DFT results

MACE-MPA-0 (machine-learned potential) predicts that Co4Mn3WP4 (Pm) has a formation energy per atom of -0.61 eV atom⁻¹. revPBE+D3(BJ) predicts that InGaAlAs3 (Pm) (remark: doubtful: it includes the strain energy of another functional's geometry) has a formation energy per atom of -0.25 eV atom⁻¹. GGA-PBEsol gives CaMg2Bi2 (P-3m1) a formation energy per atom of -0.57 eV atom⁻¹. r2SCAN+D3(BJ) gives ThGeO4 (I4_1/amd) a formation energy per atom of -3.04 eV atom⁻¹. GGA-PBE gives Ag3PS4 (Pmn21) (remark: doubtful: it includes the strain energy of another functional's geometry) a formation energy per atom of -0.19 eV atom⁻¹. MACE-MPA-0 (machine-learned potential) predicts that B20 RuSi has a formation energy per atom of -0.65 eV atom⁻¹. When RuSi (phase not stated) is measured, the formation enthalpy is -67 kJ/mol, or -0.347 eV/atom (298 K). PW91 gives L11 PtCu (R-3m) (remark: doubtful: it includes the strain energy of another functional's geometry) a formation energy per atom of -0.17 eV atom⁻¹. PET-MAD-S 1.6 (machine-learned potential) gives HfTiN (Cmmm) a formation energy per atom of -1.41 eV atom⁻¹.